Relaxed structures from a DFT study of the reaction Ta(CH3)3Cl2* → Ta(CH3)2Cl2* + CH3* on Al-terminated Al3Ta(110) precovered with 3.6 CH3CH(CH2)CH3 per nm²

They can include metastable forms and reference structures, such as a clean host or a free molecule. Learned potentials proposed many of the starting structures, and made any amorphous part.

A slab (Al66C20H45Ta18), relaxed in rev-vdW-DF2 with the first 48 atoms held:
149
Lattice="10.8783 0 0 -2.7196 12.8247 0 0 0 30" pbc="T T F"
Al 1.36 2.138 6
Al 4.079 2.138 6
Al 6.799 2.138 6
Al 9.518 2.138 6
Al -1.36 6.412 6
Al 1.36 6.412 6
Al 4.079 6.412 6
Al 6.799 6.412 6
Al -1.36 10.687 6
Al 1.36 10.687 6
Al 4.079 10.687 6
Al 6.799 10.687 6
Al 0 0 7.36
Ta 2.72 0 7.36
Al 5.439 0 7.36
Ta 8.159 0 7.36
Ta 0 4.275 7.36
Al 2.72 4.275 7.36
Ta 5.439 4.275 7.36
Al 8.159 4.275 7.36
Al 0 8.55 7.36
Ta 2.72 8.55 7.36
Al 5.439 8.55 7.36
Ta 8.159 8.55 7.36
Al 1.36 2.138 8.72
Al 4.079 2.138 8.72
Al 6.799 2.138 8.72
Al 9.518 2.138 8.72
Al -1.36 6.412 8.72
Al 1.36 6.412 8.72
Al 4.079 6.412 8.72
Al 6.799 6.412 8.72
Al -1.36 10.687 8.72
Al 1.36 10.687 8.72
Al 4.079 10.687 8.72
Al 6.799 10.687 8.72
Ta 0 0 10.079
Al 2.72 0 10.079
Ta 5.439 0 10.079
Al 8.159 0 10.079
Al 0 4.275 10.079
Ta 2.72 4.275 10.079
Al 5.439 4.275 10.079
Ta 8.159 4.275 10.079
Ta 0 8.55 10.079
Al 2.72 8.55 10.079
Ta 5.439 8.55 10.079
Al 8.159 8.55 10.079
Al 1.365 2.135 11.374
Al 6.802 2.136 11.361
Al -1.358 6.417 11.377
Al 1.359 6.415 11.416
Al 4.077 6.404 11.397
Al 1.355 10.692 11.359
Al 6.792 10.688 11.368
Al 4.088 2.127 11.49
Al 9.524 2.138 11.491
Al 6.8 6.407 11.494
Al -1.367 10.695 11.493
Al 4.073 10.691 11.492
Ta 8.156 0.01 12.741
Ta 0.001 12.818 12.741
Ta 0.021 4.283 12.771
Ta 5.448 4.259 12.754
Ta 8.15 8.55 12.75
Ta 2.699 8.558 12.763
Al 5.438 0.003 12.963
Al 2.746 4.226 13.023
Al 8.173 4.295 12.989
Al 5.428 8.531 13.05
Al -0.023 8.605 12.991
Al -2.719 12.82 13
Al 1.377 2.121 13.987
Al 6.811 2.14 13.96
Al 1.379 6.419 14.039
Al 4.071 6.381 14.021
Al -1.329 6.457 13.99
Al 1.339 10.707 13.96
Al 6.781 10.689 13.967
Al 4.075 2.099 14.325
Al 9.535 2.15 14.329
Al 6.799 6.391 14.318
Al -1.384 10.683 14.343
Al 4.083 10.704 14.334
H 0.383 8.86 16.197
C 4.42 1.89 16.312
C 9.534 1.902 16.334
H 2.763 4.109 16.309
H -0.46 4.531 16.316
C 7.287 6.218 16.286
C 3.69 10.851 16.317
H 9.568 0.801 16.428
H 5.324 1.256 16.411
H 8.389 6.108 16.356
H 4.809 7.568 16.435
C -1.466 10.929 16.351
H 2.636 11.184 16.382
H 5.252 3.876 16.452
H 6.456 10.982 16.496
H -1.856 11.959 16.479
H 0.634 11.343 16.601
H 8.548 2.206 16.739
H 0.742 2.373 16.652
H 6.879 5.26 16.661
H 7.157 8.329 16.735
H 3.689 9.822 16.725
H 4.669 12.744 16.655
H 3.596 1.302 16.761
H 8.652 10.25 16.779
C 4.612 3.212 17.07
C -0.157 10.771 17.134
C -0.231 2.541 17.172
C 6.855 7.37 17.205
C 0.274 9.303 17.202
C 4.542 11.782 17.191
C 3.271 3.917 17.271
C -0.436 4.048 17.306
C 5.336 7.383 17.389
C 5.927 11.197 17.445
H -0.485 8.712 17.743
H 1.236 9.186 17.725
H 9.48 4.255 17.805
H 3.387 4.882 17.788
H 4.992 6.413 17.781
H 2.6 3.288 17.88
H 0.364 4.521 17.897
H 5.856 10.247 17.997
H 6.565 11.883 18.023
H 5.015 8.164 18.095
H 6.313 2.543 18.27
C 5.322 3.005 18.412
H 2.86 12.538 18.369
H 0.072 0.803 18.468
H 8.644 7.27 18.457
C -0.261 11.364 18.543
C 3.848 12.08 18.527
H -0.495 12.44 18.504
C -0.124 1.883 18.553
C 7.549 7.277 18.569
H 5.465 3.961 18.944
H 9.81 2.012 19.109
H 4.734 2.339 19.065
H 7.261 6.346 19.085
H -1.064 10.865 19.111
H 3.703 11.149 19.1
H 0.68 11.24 19.103
H 4.448 12.768 19.146
H 0.684 2.33 19.155
H 7.278 8.125 19.219
